Simulation summary

Q: What does MACE-MPA-0 (machine-learned potential) give for monoclinic Sc2TaNbO8 in P2 (under uniaxial strain of +2.4% in the [100] direction, other dimensions fixed)?
A: The E_strain is 5.406 meV atom⁻¹ and the stress along the uniaxial loading direction (positive for tension) is 5.968 GPa.

Q: What does MACE-MPA-0 (machine-learned potential) give for Hf2Ta3V2C7 in R3m (+1.2% biaxial strain in the (0001) plane)?
A: The E_strain is 5.875 meV atom⁻¹ and the mean biaxial stress (tension positive) is 7.066 GPa.